Calculated properties

TaSi2 (Fddd) by r²SCAN, from the Fermi surface -> mean plasma frequency 3.97 eV; vs expt.: TaSi2 (P6222): plasma energy = 3.45 eV (optical)
Ba2BiCdO6 (R-3) by r²SCAN+rVV10, from the Fermi surface -> mean plasma frequency 2.61 eV